First-principles data

Pd4Mg8Ca [C2/m, monoclinic], Ti_{Ca}, substitution level 1/4 | BEEF-vdW | density of states within about 0.4 eV of the Fermi energy: 0.443 states/eV per atom | spin polarization around the Fermi energy: 5.23 % | net spin magnetic moment per cell: 2.644 μB | largest atomic spin magnetic moment: 1.556 μB
CuCa2O3 [Immm, orthorhombic] | r2SCAN+SOC | density of states within about 0.4 eV of the Fermi energy: 0.125 states/eV per atom
CoFeB2 [Amm2, orthorhombic], Ni_{Co}, 25% Ni-doped, at a (100) biaxial strain of +2% (ordered structure's axes) | GGA-PBEsol | density of states within about 0.4 eV of the Fermi energy: 0.603 states/eV per atom | spin polarization around the Fermi energy: -18.52 % | net spin magnetic moment per cell: 3.217 μB | largest atomic spin magnetic moment: 0.968 μB
L12 Ni3Cr [Pm-3m, cubic] | vdW-DF-cx | density of states within about 0.4 eV of the Fermi energy: 1.205 states/eV per atom | spin polarization around the Fermi energy: 65.00 % | largest atomic spin magnetic moment: 1.974 μB
ZnAg5As [P4/mmm, tetragonal] | DFT-LDA | density of states within about 0.4 eV of the Fermi energy: 0.326 states/eV per atom
Ru2B3 [P63/mmc, hexagonal], Br_{B} (6-fold site), substitution level 1/24 | HISS | density of states within about 0.4 eV of the Fermi energy: 0.179 states/eV per atom
B11 AgTi [P4/nmm, tetragonal], Ta_{Ti}, substitution level 1/16 | HSE12s | density of states within about 0.4 eV of the Fermi energy: 0.395 states/eV per atom
Ru5V3 [Pbam, orthorhombic], Hf_{V} (8-fold site), substitution level 1/12 | r2SCAN+rVV10 | density of states within about 0.4 eV of the Fermi energy: 0.549 states/eV per atom
Au5SiSb [P4/mmm, tetragonal], Au_{Si}^0, supercell of 28 atoms | WC | density of states within about 0.4 eV of the Fermi energy: 0.295 states/eV per atom
WHfSi [Pnma, orthorhombic] | r2SCAN+SOC | density of states within about 0.4 eV of the Fermi energy: 0.347 states/eV per atom
Pd3Pt4Ir [C2/m, monoclinic] | rev-vdW-DF2 | density of states within about 0.4 eV of the Fermi energy: 1.484 states/eV per atom
Al3Rh2Hf3 [P-62m, hexagonal] | optB86b-vdW | density of states within about 0.4 eV of the Fermi energy: 0.506 states/eV per atom